Calculated properties

| Formula | Space group | System | Theory | Unit-cell parameter a [Å] | b [Å] | Lattice constant c [Å] | Average of the 7 shortest interatomic distances from the doping site [Å] | ΔV/V (per-atom volumes) [%] |
|---|---|---|---|---|---|---|---|---|
| monoclinic Sr3Au2In7 | C2/m | Sn atom occupying an In lattice site (SnIn) (7-fold site), 1 out of 21 | r2SCAN meta-GGA | 10.84 | 6.225 | 10.18 | 3.088 | 0.110 |